Simulation summary

A sheet of GaS (-0.75% uniaxial strain in its plane, at right angles to a shortest lattice vector) was studied in HSE06@PBE, where its calculated band gap equals 3.33 eV.
N2OSi2 in Cmc21, no. 36 was studied in PBE+D3(BJ), where its calculated band gap equals 4.93 eV.
Within HSE06@PBE, AsB6N5 in R32, no. 155 is found to have a calculated band gap of 2.28 eV.
O9ReW2 in P-3m1, no. 164 was studied in SCAN, where its calculated band gap equals 0.00 eV.
Within HSE06, AsGa4P3 in Amm2, no. 38 (lattice parameters set to Ga4P3Sb values) is found to have a calculated band gap of 1.49 eV. Experiment gives GaP0.75As0.25 (alloy, F-43m) a band gap of 2.12 eV (300 K, indirect, single-crystal epitaxial film, optical measurement).
Pb4S2SnTe3 in C2/m, no. 12 (+1% equibiaxial strain in (001)) was studied in HSE06, where its calculated band gap equals 0.39 eV.
HfO2 in P42/nmc was studied in LDA, where its calculated band gap equals 4.50 eV. Experiment gives HfO2 (monoclinic, P21/c) a band gap of 5.7 eV.
Within HSE06, Al2GdO6Yb in P-3m1, no. 164 (under an applied pressure of 10 GPa) (remark: 4f levels left out) is found to have a calculated band gap of 5.52 eV.